We ran r2SCAN with HSE06's shift on melt-quenched amorphous Te50Se27Ge12Sb11 (remark: a learned potential made the glass; this method failed a lab check: Tauc gap, between like materials) and found that its theoretical optical band gap (Tauc) is 0.834 eV.
When amorphous Si78Zr22 oxynitride with 63% N is calculated with r2SCAN with HSE06's shift (remark: a learned potential made the glass), the theoretical optical band gap (Tauc) is 3.508 eV and the index of refraction at 633 nm is 2.067.
We ran r2SCAN with HSE06's shift on melt-quenched amorphous SiO2-doped ZrO2 (23 mol% SiO2) (remark: a learned potential made the glass) and found that its theoretical optical band gap (Tauc) is 5.260 eV and its index of refraction at 633 nm is 2.030.
We ran r2SCAN with HSE06's shift on melt-quenched amorphous Al2O3-ZnO-CaO (molar ratio 47.1:42.6:10.3) (remark: a learned potential made the glass) and found that its theoretical optical band gap (Tauc) is 3.976 eV and its index of refraction at 633 nm is 1.745.
We ran r2SCAN with HSE06's shift on melt-quenched amorphous S61As39 (remark: a learned potential made the glass; this method failed a lab check: Tauc gap, between like materials) and found that its theoretical optical band gap (Tauc) is 2.206 eV.
We ran r2SCAN with HSE06's shift on melt-quenched amorphous GeO2-TeO2 (47 mol% GeO2, balance TeO2) (remark: a learned potential made the glass) and found that its theoretical optical band gap (Tauc) is 3.875 eV and its index of refraction at 633 nm is 1.968.
When melt-quenched amorphous Hf0.34Al0.31Si0.29La0.06O1.48N0.22 is calculated with r2SCAN with HSE06's shift (remark: a learned potential made the glass), the theoretical optical band gap (Tauc) is 5.053 eV and the index of refraction at 633 nm is 1.870.
When melt-quenched amorphous S51Ge49 is calculated with r2SCAN with HSE06's shift (remark: a learned potential made the glass; this method failed a lab check: Tauc gap, between like materials), the theoretical optical band gap (Tauc) is 0.955 eV.
We ran r2SCAN with HSE06's shift on amorphous Sn72Al28 oxide (remark: a learned potential made the glass) and found that its theoretical optical band gap (Tauc) is 2.681 eV and its index of refraction at 633 nm is 1.979.
When melt-quenched amorphous Al2O3-HfO2-ZrO2-Y2O3 (molar ratio 59.5:19.8:14.9:5.8) is calculated with r2SCAN with HSE06's shift (remark: a learned potential made the glass), the theoretical optical band gap (Tauc) is 5.727 eV and the index of refraction at 633 nm is 1.812.
We ran r2SCAN with HSE06's shift on melt-quenched amorphous BaO-doped HfO2 (10 mol% BaO) (remark: a learned potential made the glass) and found that its theoretical optical band gap (Tauc) is 5.522 eV and its index of refraction at 633 nm is 2.027.
We ran r2SCAN with HSE06's shift on melt-quenched amorphous SiO2-GeO2-Al2O3 (molar ratio 75.3:17.2:7.5) (remark: a learned potential made the glass) and found that its theoretical optical band gap (Tauc) is 6.285 eV and its index of refraction at 633 nm is 1.503.